DFT results

| Formula | Symmetry | Method | Remark | Arithmetic mean of the Voigt and Reuss shear moduli [GPa] | Young's modulus E in the Hill approximation [GPa] | Stiffness matrix element C11 [GPa] | Stiffness matrix element C12 [GPa] | Stiffness matrix element C13 [GPa] | Stiffness matrix element C33 [GPa] |
|---|---|---|---|---|---|---|---|---|---|
| hexagonal WMoS2Te2 | P-6m2 | r2SCAN+rVV10 | doubtful | 26.11 | 66.11 | 130.8 | 65.72 | 14.23 | 48.90 |